First-principles data

Si at the coincidence interface of Mo(001) with TiN(001), one solute atom per 0.79 nm², matched at 8:9 surface cells, rotated by 45°, TiN strained by -0.7% and -0.7% / r²SCAN (remark: not checked against measurements; an idealized interface, with no sites tried inside the TiN) / segregation energy from a substitutional site in bulk Mo (negative if bound) (most stable site): -1.86 eV
Al solute at the bcc Mo Σ5 (001) twist grain boundary, solute at the most compressed Mo site of the GB, 1 atom per 0.99 nm² / r²SCAN (remark: this method missed its lab check) / segregation energy from a substitutional site in bulk Mo (negative if bound): -0.11 eV
niobium at the coincidence-lattice interface of molybdenum (110) with the (0001) face of β-phase Si3N4, solute coverage 1 atom per 1.05 nm², 15:2 coincidence cell, 19.5° rotation, Si3N4 strained 3.6% and 1.5% / r²SCAN (remark: not checked against measurements; an idealized interface, with no sites tried inside the Si3N4) / segregation energy from a substitutional site in bulk Mo (negative if bound) (most stable site): -0.61 eV
interfacial Co in the Mo(110)/SiO2(0001) coincidence interface (crystalline SiO2, α-quartz structure, O-terminated), solute coverage 1 atom per 1.19 nm², 17:6 coincidence cell, 4.7° rotation, SiO2 strained -0.9% and -4.3% / GGA-PBEsol (remark: not checked against measurements; an idealized interface, with no sites tried inside the SiO2; the partner has distorted) / segregation energy from a substitutional site in bulk Mo (negative if bound) (most stable site): -1.21 eV